Within PBEsol, tetragonal NbW3Si8 [P4/mmm, tetragonal] is found to have an E_form of -0.48 eV per atom.
hexagonal Ti2TaN3 [P63mc, hexagonal] (in the TaW2N3 lattice) was studied in SCAN, where its total magnetic moment per atom equals 0.18 Bohr magnetons per atom.
orthorhombic Al2SrS2Se2 [Cccm, orthorhombic] was studied in PET-OMat-S+D3(BJ) (machine-learned potential), where its Voigt–Reuss–Hill shear modulus equals 23.41 GPa, its polycrystalline Young's modulus (Hill) equals 58.05 GPa, its ω_max(Γ) of the simulation cell equals 479.6 1/cm, its isotropic Poisson ratio (VRH) equals 0.240, its vL (polycrystal) equals 4.412 km s⁻¹ and its polycrystalline shear wave velocity equals 2.582 km s⁻¹.
tetragonal La2O [P4/mmm, tetragonal] was studied in r²SCAN, where its volume equals 23.1 Å³ per atom.